Task: estimate the r2SCAN result for a 2D form of MgZnCl4 (magnesium zinc chloride).
Answer: electron affinity 2.97 eV